Simulation summary

We ran r²SCAN on a La atom occupying a Hf lattice site paired with a H interstitial defect in monoclinic hafnium dioxide (P2_1/c) (net spin moment: 1 μB for charge +1, 0 μB for charge 0, metastable defect configuration for charge 0) (remark: one charge would lose its carrier to a band; such energies were too low in their lab check) and found that its E_em for electron capture at q = +1 (vertical, if radiative) is 3.43 eV.